ωB97M-V/SMD//B3LYP-D4 gives the first intermediate in the aqueous cleavage of the Ti-O bond of TiF3-OSi(OH)3 (a cluster model of a silicate of Ti) by HF with H3O⁺ (3 further explicit waters, etchant at 1 mol/L, its parts already together, a path on which the metal first binds the new group; at this point: with the bond whole and a new group other than water on the metal) a Ti-O Wiberg bond order (bond to the leaving group) of 0.92, an intrinsic atomic orbital charge on the central Ti of 1.63 e and an intrinsic atomic orbital charge on the leaving O of -0.86 e.
optB88-vdW//rev-vdW-DF2 gives the reaction SiCl2I* → SiClI* + Cl* on Sc/Si-terminated ScSi(010) (axes c < a < b) (remark: the same calculation in rev-vdW-DF2 missed its lab check) an activation barrier from the adsorbed reactant of 0.12 eV.
r2SCAN+rVV10 with PBEsol's Born charges and ε∞ predicts that B1 MgO in which 2 Mg atoms are replaced by Ga and 2 more by Li, in 16 formula units (lowest-energy configuration found, zero stress, SG P4/mmm, pseudocubic a ≤ b ≤ c, single-domain, 0 K, strain held fixed) (remark: this method missed its lab check; r2SCAN+rVV10 misses the rise in permittivity seen in real (Be,Mg)O films) has a mean static permittivity of 11.5, a static permittivity along a of 12.7, a static permittivity along b of 10.9 and a static permittivity along c of 10.9.
ωB97M-V//r2SCAN+rVV10 predicts that the reaction O-SiPh(OMe)2* + H2O + H2O → O-SiPh(OH)(OMe)* + MeOH + H2O (co-reactant's ligand exchange; following O-H* + SiPh(OMe)3 → O-SiPh(OMe)2* + MeOH; the grafted Si is bonded to one O of the surface) on alpha-cristobalite SiO2 (101) surface, single silanol coverage 4.9 /nm² (lateral cell area of 1.63 nm²) (remark: r2SCAN+rVV10 missed its lab check on barriers; a higher saddle may lie on the way) has an activation barrier (largest rise from a minimum to a saddle) of 1.25 eV, a transition-state energy (relative to the separated reactants) of -0.01 eV and a reverse barrier (largest rise from a minimum to a saddle) of 1.01 eV.